DFT results

Ti-Nb-Zn compound TiNbZn4 [F-43m], biaxial ε∥ = -4.5%, (001) plane by PBEsol+DMFT -> calculated energy band gap 0.00 eV